orthorhombic Fe2NaOF5 (Pmc21); r²SCAN+U; calculated E_gap: 3.15 eV
cubic BaSiF6 (barium hexafluorosilicate) (F-43m); PBE; mass per unit volume: 3.51 g/cm³; formation energy ΔE_cp relative to the most competing phases: 21 meV/atom; cohesive energy: 5.17 eV/atom; vs observed: BaSiF6 (R-3m): density = 4.29 g/cm³ (294 K)
monoclinic AlKS2 (C2/c); HSEsol; atomic volume: 24.1 Å³/atom
LiAuCl2 (P2/c); r2SCAN; atomic volume: 21.1 Å³/atom